First-principles data

The band of the skeletal bend at Mo bonded to three N and O (mixed with the skeletal bend at C bonded to three C and N; Mo-N stretch of N bonded to C and Mo; the higher in wavenumber of 2 such; one mode per cell) at the reacting site after the step O-H* + Mo(NtBu)2(NMe2)2 → O-Mo(NtBu)2(NMe2)* + HNMe2 on (101) surface of α-cristobalite SiO2 with 4.9 Q³ silanols/nm² (simulation cell of 1.6 nm²) was studied in DFT-PBEsol (remark: not checked against measurements; the product may have lower forms; rough, from few k-points), where its infrared intensity (per cell, summed over both in-plane directions) equals 64 km/mol. The band of the wag of NH2 bonded to Si (mixed with the Si-N stretch of NH2 bonded to Si; 4 modes per cell) on Si(100)-(2×1), with one NH2 and one H on each dimer, and every NH2 on the same side of the row (1.2 nm² cell) was studied in DFT-PBEsol (remark: not checked against measurements; rough, from few k-points), where its infrared intensity (per cell, summed over both in-plane directions) equals 910 km/mol.